Calculated properties

delafossite CuInO$_{2}$, +1% biaxial strain in (10$\bar{1}$0), no Poisson relaxation | GGA-PBEsol | mean distance to the nearest neighbour 1.928 Å | shortest distance from O to its first shell of neighbours 1.840 Å | longest distance from O to its first shell of neighbours 1.840 Å
Ga1 In1 N2 [Cm], sheared by +3.6% between the [100] and [010] axes | GGA-PBEsol | mean distance to the nearest neighbour 1.997 Å | shortest distance from Ga to its first shell of neighbours 1.923 Å | longest distance from Ga to its first shell of neighbours 2.023 Å